Q: What does r²SCAN give for ordered Co₂VSi₀.₅Ge₁.₅ (#38)?
A: The density is 7.169 g/cm³, the average nearest-neighbor distance ⟨dNN⟩ is 2.340 Å, the unit-cell edge length a is 5.222 Å, the cell length b is 5.211 Å, the cell length c is 9.934 Å and the average distance from Si to its 5 nearest neighbors is 2.228 Å.

Q: What does r²SCAN give for ScCoRhSn (#47)?
A: The density is 8.493 g/cm³, the average nearest-neighbor distance ⟨dNN⟩ is 2.718 Å, the average distance from Co to its 8 nearest neighbors is 2.747 Å and the average distance from Rh to its 8 nearest neighbors is 2.747 Å.